formula, system, theory, remark, shortest axis of the pseudocubic unit cell [Å], median of the three pseudocubic lattice parameters [Å], longest pseudocubic lattice constant [Å]
antipolar orthorhombic (Pbca) Hf0.5Zr0.5O2 with Ge on 25% of the cation sites, "stress-free, one quasi-random Hf12Zr12Ge8O64 cell", r²SCAN+rVV10, not checked against measurements, 4.974, 5.053, 5.175
"HfO₂ with the monoclinic P21/c structure, Sr acceptors on 3.12% of the cation sublattice, O-site vacancies (1.56%) providing charge compensation", "in-plane lattice fixed to the polar phase's (111) plane at -2% biaxial strain, most stable orientation of this phase, one Hf₃₁SrO₆₃ special quasirandom structure", r2SCAN, not checked against measurements; the monoclinic phase is strongly distorted, 5.047, 5.153, 5.369
"Hf₀.₅Zr₀.₅O₂ in the tetragonal P42/nmc structure with Ga replacing 12.5% of the cations, charge-balanced by vacancies on 3.12% of the O sites", "in-plane lattice fixed to the polar phase's (111) plane at 0% biaxial strain, most stable orientation of this phase, one Hf₁₄Zr₁₄Ga₄O₆₂ special quasirandom structure", r²SCAN+rVV10, "not checked against measurements; the tetragonal cell is distorted, and is tetragonal only on average", 5.040, 5.070, 5.182
"titanium-doped tetragonal-phase ZrO₂ (P42/nmc), doping level 18.8% of cation sites", "unstressed, disorder represented by a single Zr₂₆Ti₆O₆₄ quasirandom cell", r2SCAN, "not checked against measurements; the tetragonal cell is distorted, and is tetragonal only on average", 5.052, 5.055, 5.271
Pbcn-phase HfO₂ with Ce substituting 6.25% of the cations, "in-plane lattice fixed to the polar phase's (001) plane at +2% biaxial strain, most stable orientation of this phase, one Hf₃₀Ce₂O₆₄ special quasirandom structure", r²SCAN+rVV10, not checked against measurements, 5.147, 5.357, 5.526
"Ga-substituted Pbca Hf₀.₅Zr₀.₅O₂ (antipolar orthorhombic), Ga/(all cations) = 6.25%, compensating O vacancy site fraction = 1.56%", "in-plane lattice fixed to the polar phase's (001) plane at -1% biaxial strain, most stable orientation of this phase, one Hf₁₅Zr₁₅Ga₂O₆₃ special quasirandom structure", r2SCAN, not checked against measurements, 4.988, 5.097, 5.211
"Hf₀.₅Zr₀.₅O₂ with the monoclinic P21/c structure, Y acceptors on 6.25% of the cation sublattice, O-site vacancies (1.56%) providing charge compensation", "in-plane lattice fixed to the polar phase's (111) plane at 0% biaxial strain, most stable orientation of this phase, one Hf₁₅Zr₁₅Y₂O₆₃ special quasirandom structure", PBEsol, not checked against measurements; the monoclinic phase is strongly distorted, 5.092, 5.185, 5.378
"antipolar orthorhombic HfO₂ (space group Pbca) in which lanthanum and scandium substitute for 6.25% and 6.25% of the cations, respectively, and 3.12% of the oxygen sites are left empty to compensate", "unstressed, disorder represented by a single Hf₂₈La₂Sc₂O₆₂ quasirandom cell", r²SCAN+rVV10, not checked against measurements, 5.008, 5.100, 5.243